DFT results

According to r2SCAN, intermetallic Ba2AuZn3Sn4 in #115 has a calculated band-gap energy (incl. SOC) of 0.00 eV. According to r²SCAN+U, SrCo(SO4)2 in #148 has an opposite-spin valence band edge below the VBM of 0.22 eV and a conduction band edge splitting ΔEc between spin channels of 2.01 eV. At the r²SCAN+rVV10 level, C3H3AgN2O3S in P21/c shows a stiffness matrix element C11 of 25.5 GPa, a stiffness matrix element C12 of 26.3 GPa, a stiffness matrix element C13 of 32.0 GPa, a stiffness matrix element C22 of 51.4 GPa, a stiffness matrix element C23 of 41.5 GPa and a stiffness matrix element C33 of 122 GPa. According to r2SCAN, lanthanum ruthenium palladium carbide (La8RuPd2C) in #10 has an avg. Bader vol. (La) of 32.1 Å^3, an avg. Bader vol. (Ru) of 36.6 Å^3, an avg. Bader vol. (Pd) of 35.6 Å^3 and an avg. Bader vol. (C) of 19.5 Å^3. According to r2SCAN, YRu2BC in #63 has an unscreened Drude plasma frequency ħω_p of 3.84 eV, a lowest bare plasma energy over all polarisations of 2.84 eV, a first (lowest) plasmon energy of 17.69 eV, a solar energy absorption of an opaque layer of 41 %, a visible light transmittance of a 10 nm film of 21 % and a hyperbolic bandwidth of 0.00 eV. According to r²SCAN+U+rVV10, CH7ClCuN2O6 in #62 has a magnitude of CQ(Cl) of 0.866 MHz and a position of the highest-frequency peak in the chlorine NQR spectrum of 0.495 MHz. According to r²SCAN+rVV10, calcium magnesium bromide (Ca3MgBr8) in #166 has a distance between the nearest magnesium and bromine atoms of 2.71 angstrom and a distance between the nearest calcium and bromine atoms of 2.86 angstrom. According to r2SCAN, intermetallic MnCu3 in #139 has a formation enthalpy of 0.0 eV atom⁻¹. At the r2SCAN level, nickel zinc carbide (Ni6Zn2C) in #225 shows a formation enthalpy of -0.2 eV atom⁻¹. According to r2SCAN, Na4AgAuAs2 in C2/m has a Vzz(As) of -7.47 ×10²¹ V/m², a ηQ(As) of 0.63, a magnitude of CQ(As) of 56.1 MHz and a position of the highest-frequency peak in the arsenic NQR spectrum of 29.9 MHz. At the r2SCAN level, intermetallic Ag6InGa2 in #2 shows an Ag 4d projected DOS at the Fermi level (states/eV per Ag atom) of 0.041, an In 5s projected DOS at the Fermi level (states/eV per In atom) of 0.078, an In 5p projected DOS at the Fermi level (states/eV per In atom) of 0.31, a Ga 4s projected DOS at the Fermi level (states/eV per Ga atom) of 0.081 and a Ga 4p projected DOS at the Fermi level (states/eV per Ga atom) of 0.35. According to r2SCAN, intermetallic La3RuRh in #14 has a formation enthalpy of -0.5 eV atom⁻¹.